At the DFT-r2SCAN level, an O atom (bonded to 1 In and 2 Ga; 2.99 Å from the defect) at an O vacancy holding one H (charge -1; as H on metal; the missing O was bonded to 1 In and 2 Ga; nearest metals Ga at 1.9 Å, Ga at 2.1 Å, In at 2.2 Å, In at 3.5 Å and Ga at 3.7 Å) in amorphous In-Ga oxide (In:Ga = 1:1) (remark: not checked against measurements; a learned potential made the glass; metals trap two of the electrons, and in HSE06 such forms are almost never as stable as charge +1; without the cell's charged background, about 0.2 eV higher per unit of positive charge; with the core hole its sign may differ) shows an O 1s XPS binding energy shift (initial-state approximation) referenced to the mean of all O sites in the defect-free film of -0.30 eV and an initial-state O 1s core-level binding energy shift relative to the same atom in the defect-free structure of -0.10 eV.

At the DFT-r2SCAN level, an O atom (bonded to 2 In and 1 Ga; 3.71 Å from the defect) at an O vacancy holding two H (charge +2; as one H on metal and a hydroxyl; the missing O was bonded to 2 In, 1 Ga and 1 Zn; nearest metals In at 2.0 Å, Zn at 2.1 Å, Ga at 2.3 Å, In at 2.8 Å and Zn at 3.2 Å) in amorphous-phase InGaZnO4 (remark: not checked against measurements; a learned potential made the glass; without the cell's charged background, about 0.2 eV higher per unit of positive charge; with the core hole its sign may differ) shows an O 1s XPS binding energy shift (initial-state approximation) referenced to the mean of all O sites in the defect-free film of 0.15 eV and an initial-state O 1s core-level binding energy shift relative to the same atom in the defect-free structure of 0.04 eV.

At the DFT-r2SCAN level, an O atom (bonded to 1 In, 1 Ga and 1 Zn; 2.84 Å from the defect) at interstitial H (charge -1; as H on metal; nearest metals Ga at 1.6 Å, Zn at 2.0 Å, In at 2.7 Å, Zn at 3.0 Å and Zn at 3.3 Å) in amorphous InGaZnO_x (In/Ga/Zn molar ratio 4/2/3) (remark: not checked against measurements; a learned potential made the glass; usually not the lowest form at this charge; without the cell's charged background, about 0.2 eV higher per unit of positive charge; with the core hole its sign may differ) shows an O 1s XPS binding energy shift (initial-state approximation) referenced to the mean of all O sites in the defect-free film of -0.06 eV and an initial-state O 1s core-level binding energy shift relative to the same atom in the defect-free structure of -0.21 eV.

At the DFT-r2SCAN level, an O atom (bonded to 1 In and 2 Ga; to 1 In and 3 Ga without the defect; 3.11 Å from the defect) at interstitial H (charge +1; as a hydroxyl; nearest metals In at 2.4 Å, In at 2.6 Å, Ga at 2.7 Å, In at 3.1 Å and In at 3.3 Å) in amorphous InGaZnO_x (In/Ga/Zn molar ratio 2/2/1) (remark: not checked against measurements; a learned potential made the glass; includes a lasting rearrangement of the glass; without the cell's charged background, about 0.2 eV higher per unit of positive charge; with the core hole its sign may differ) shows an O 1s XPS binding energy shift (initial-state approximation) referenced to the mean of all O sites in the defect-free film of 0.28 eV and an initial-state O 1s core-level binding energy shift relative to the same atom in the defect-free structure of 0.20 eV.

At the DFT-r2SCAN level, an O atom (bonded to 4 Zn; to 3 Zn without the defect; 2.82 Å from the defect) at an O vacancy holding one H (charge -1; as H on metal; the missing O was bonded to 1 In and 3 Zn; nearest metals Zn at 1.6 Å, Zn at 1.8 Å, In at 2.0 Å, Zn at 2.1 Å and Zn at 3.5 Å) in amorphous In-Ga-Zn oxide (In:Ga:Zn = 1:1:4) (remark: not checked against measurements; a learned potential made the glass; it may ionize in a larger cell; metals trap two of the electrons, and in HSE06 such forms are almost never as stable as charge +1; without the cell's charged background, about 0.2 eV higher per unit of positive charge; with the core hole its sign may differ) shows an O 1s XPS binding energy shift (initial-state approximation) referenced to the mean of all O sites in the defect-free film of -0.20 eV and an initial-state O 1s core-level binding energy shift relative to the same atom in the defect-free structure of 0.14 eV.

At the DFT-r2SCAN level, an O atom (bonded to 2 In and 2 Ga; 2.57 Å from the defect) at interstitial H (charge -1; as H on metal; nearest metals In at 1.7 Å, In at 2.0 Å, Ga at 2.6 Å, Ga at 2.7 Å and Ga at 3.5 Å) in amorphous InGaZnO_x (In/Ga/Zn molar ratio 3/2/1) (remark: not checked against measurements; a learned potential made the glass; usually not the lowest form at this charge; without the cell's charged background, about 0.2 eV higher per unit of positive charge; with the core hole its sign may differ) shows an O 1s XPS binding energy shift (initial-state approximation) referenced to the mean of all O sites in the defect-free film of 0.39 eV and an initial-state O 1s core-level binding energy shift relative to the same atom in the defect-free structure of 0.04 eV.

At the DFT-r2SCAN level, an O atom (bonded to 4 Zn; 3.51 Å from the defect) at an O vacancy (charge +2; the missing O was bonded to 1 Ga and 3 Zn; nearest metals Zn at 2.1 Å, Zn at 2.2 Å, Zn at 2.3 Å, Ga at 2.4 Å and Zn at 3.5 Å) in amorphous Ga-Zn mixed oxide with a molar Ga-to-Zn ratio of 1:5 (remark: not checked against measurements; a learned potential made the glass; includes a lasting rearrangement of the glass; without the cell's charged background, about 0.2 eV higher per unit of positive charge; with the core hole its sign may differ) shows an O 1s XPS binding energy shift (initial-state approximation) referenced to the mean of all O sites in the defect-free film of -0.17 eV and an initial-state O 1s core-level binding energy shift relative to the same atom in the defect-free structure of -0.13 eV.

At the DFT-r2SCAN level, an O atom (bonded to 2 In and 1 Zn; 3.28 Å from the defect) at an O vacancy holding two H (charge +2; as one H on metal and a hydroxyl; the missing O was bonded to 1 In, 1 Ga and 2 Zn; nearest metals In at 1.8 Å, Zn at 2.0 Å, Zn at 2.2 Å, Ga at 2.4 Å and Zn at 3.6 Å) in amorphous InGaZnO_x (In/Ga/Zn molar ratio 2/1/1) (remark: not checked against measurements; a learned potential made the glass; without the cell's charged background, about 0.2 eV higher per unit of positive charge; with the core hole its sign may differ) shows an O 1s XPS binding energy shift (initial-state approximation) referenced to the mean of all O sites in the defect-free film of -0.24 eV and an initial-state O 1s core-level binding energy shift relative to the same atom in the defect-free structure of 0.23 eV.

According to DFT-r2SCAN, an O atom (neighbours In at 2.08 Å (which has 5 O), In at 2.15 Å (5 O), In at 2.15 Å (5 O), In at 2.42 Å (6 O)) in amorphous In-Ga mixed oxide with a molar In-to-Ga ratio of 2:1 (quenched structure 1, no defects) (remark: not checked against measurements; a learned potential made the glass) has an O 1s XPS binding energy shift (initial-state approximation) referenced to the mean of all O sites in the defect-free film of -0.04 eV.

At the DFT-r2SCAN level, an O atom (bonded to 1 In and 3 Zn; 3.09 Å from the defect) at an O vacancy holding one H (charge +1; as H on metal; the missing O was bonded to 4 Zn; nearest metals Zn at 1.7 Å, Zn at 2.0 Å, Zn at 2.4 Å, Zn at 2.6 Å and Zn at 3.4 Å) in amorphous In-Zn mixed oxide with a molar In-to-Zn ratio of 1:3 (remark: not checked against measurements; a learned potential made the glass; includes a lasting rearrangement of the glass; without the cell's charged background, about 0.2 eV higher per unit of positive charge; with the core hole its sign may differ) shows an O 1s XPS binding energy shift (initial-state approximation) referenced to the mean of all O sites in the defect-free film of -0.17 eV and an initial-state O 1s core-level binding energy shift relative to the same atom in the defect-free structure of -0.02 eV.

At the DFT-r2SCAN level, an O atom (bonded to 3 Ga; to 4 Ga without the defect; 2.32 Å from the defect) at an O vacancy (charge 0; the missing O was bonded to 2 Ga and 2 Zn; nearest metals Zn at 1.6 Å, Ga at 1.6 Å, Zn at 2.2 Å, Ga at 2.3 Å and Ga at 3.2 Å) in amorphous Ga-Zn mixed oxide with a molar Ga-to-Zn ratio of 5:1 (remark: not checked against measurements; a learned potential made the glass; with the core hole its sign may differ) shows an O 1s XPS binding energy shift (initial-state approximation) referenced to the mean of all O sites in the defect-free film of -0.03 eV and an initial-state O 1s core-level binding energy shift relative to the same atom in the defect-free structure of 0.15 eV.

At the DFT-r2SCAN level, an O atom (bonded to 2 Ga and 1 Zn; 2.76 Å from the defect) at interstitial H (charge -1; as a hydroxyl; nearest metals Zn at 2.4 Å, Ga at 2.5 Å, Zn at 2.5 Å, Zn at 2.5 Å and Ga at 3.0 Å) in amorphous Ga-Zn mixed oxide with a molar Ga-to-Zn ratio of 1:2 (remark: not checked against measurements; a learned potential made the glass; metals trap two of the electrons, and in HSE06 such forms are almost never as stable as charge +1; without the cell's charged background, about 0.2 eV higher per unit of positive charge; with the core hole its sign may differ) shows an O 1s XPS binding energy shift (initial-state approximation) referenced to the mean of all O sites in the defect-free film of -0.04 eV and an initial-state O 1s core-level binding energy shift relative to the same atom in the defect-free structure of -0.09 eV.

According to DFT-r2SCAN, an O atom (bonded to 3 In and 1 Zn; 2.90 Å from the defect) at an O vacancy holding two H (charge +2; as one H on metal and a hydroxyl; the missing O was bonded to 3 In and 1 Zn; nearest metals Zn at 1.9 Å, In at 2.2 Å, In at 2.2 Å, In at 2.7 Å and Zn at 3.3 Å) in amorphous In-Zn mixed oxide with a molar In-to-Zn ratio of 1:1 (remark: not checked against measurements; a learned potential made the glass; the structure isn't a minimum in HSE06; without the cell's charged background, about 0.2 eV higher per unit of positive charge; with the core hole its sign may differ) has an O 1s XPS binding energy shift (initial-state approximation) referenced to the mean of all O sites in the defect-free film of 0.19 eV and an initial-state O 1s core-level binding energy shift relative to the same atom in the defect-free structure of -0.12 eV.

According to DFT-r2SCAN, an O atom (bonded to 3 In; 3.38 Å from the defect) at interstitial H (charge -1; as a hydroxyl; nearest metals In at 2.6 Å, In at 2.7 Å, In at 3.0 Å, In at 3.1 Å and In at 3.2 Å) in amorphous-phase In2O3 (remark: not checked against measurements; a learned potential made the glass; it may ionize in a larger cell; metals trap two of the electrons, and in HSE06 such forms are almost never as stable as charge +1; includes a lasting rearrangement of the glass; without the cell's charged background, about 0.2 eV higher per unit of positive charge; with the core hole its sign may differ) has an O 1s XPS binding energy shift (initial-state approximation) referenced to the mean of all O sites in the defect-free film of -0.24 eV and an initial-state O 1s core-level binding energy shift relative to the same atom in the defect-free structure of -0.35 eV.

According to DFT-r2SCAN, an O atom (bonded to 2 In and 1 Ga; 3.61 Å from the defect) at an O vacancy holding one H (charge -1; as H on metal; the missing O was bonded to 1 Ga and 2 Zn; nearest metals Zn at 2.0 Å, Zn at 2.0 Å, Ga at 2.1 Å, In at 2.6 Å and Ga at 3.3 Å) in amorphous InGaZnO_x (In/Ga/Zn molar ratio 5/1/3) (remark: not checked against measurements; a learned potential made the glass; metals trap two of the electrons, and in HSE06 such forms are almost never as stable as charge +1; without the cell's charged background, about 0.2 eV higher per unit of positive charge; with the core hole its sign may differ) has an O 1s XPS binding energy shift (initial-state approximation) referenced to the mean of all O sites in the defect-free film of -0.28 eV and an initial-state O 1s core-level binding energy shift relative to the same atom in the defect-free structure of -0.04 eV.

According to DFT-r2SCAN, an O atom (bonded to 3 Zn; 3.03 Å from the defect) at interstitial H (charge -1; as H on metal; nearest metals Zn at 1.7 Å, Zn at 1.8 Å, Ga at 2.2 Å, Zn at 2.9 Å and Zn at 3.1 Å) in amorphous In-Ga-Zn oxide (In:Ga:Zn = 1:1:2) (remark: not checked against measurements; a learned potential made the glass; usually not the lowest form at this charge; includes a lasting rearrangement of the glass; without the cell's charged background, about 0.2 eV higher per unit of positive charge; with the core hole its sign may differ) has an O 1s XPS binding energy shift (initial-state approximation) referenced to the mean of all O sites in the defect-free film of -0.64 eV and an initial-state O 1s core-level binding energy shift relative to the same atom in the defect-free structure of 0.03 eV.